Simulation summary

formula	symmetry	theory	density [g/cm^3]	average nearest-neighbour interatomic distance [Å]	a-axis length [Å]	c-axis length [Å]	mean distance between the ruthenium site and the 10 closest atoms [Å]
RuIn2	P4/mmm	r²SCAN	8.690	2.740	4.557	3.043	2.800